cubic Ac<sub>2</sub>ScAlO<sub>6</sub> in No. 225 was studied in r2SCAN+rVV10, where its magnetic moment per atom equals 0.00 μB/atom.
Within DFT-r2SCAN, hexagonal ThPtSb in No. 187 is found to have a magnetic moment per atom of 0.00 μB/atom.
Within DFT-r2SCAN, orthorhombic Ga<sub>2</sub>SnS<sub>5</sub> in No. 44 is found to have a magnetic moment per atom of 0.00 μB/atom.
Within DFT-r2SCAN, trigonal Li<sub>5</sub>Pb in No. 164 is found to have a magnetic moment per atom of 0.00 μB/atom.
Within HSE06+D3, monoclinic ordered Sr<sub>0.5</sub>Ca<sub>0.5</sub>SeS in No. 5 is found to have a magnetic moment per atom of 0.00 μB/atom.
Within DFT-r2SCAN, tetragonal ThOTe in No. 129 is found to have a magnetic moment per atom of 0.00 μB/atom.
Within DFT-r2SCAN, Rh2BeSi2 in P-3m1 is found to have a magnetic moment per atom of 0.00 μB/atom.
Within DFT-PBEsol, hexagonal ThIrSi in No. 194 is found to have a magnetic moment per atom of 0.00 μB/atom.